{"formula": "NbRuO4", "sg": "I41md", "case": "bands: r2scan, kelvin: 600", "xc": "r2SCAN+DMFT on the frontier bands at 600 K", "z component of the instantaneous local moment in frontier-band DMFT [μ_B]": 1}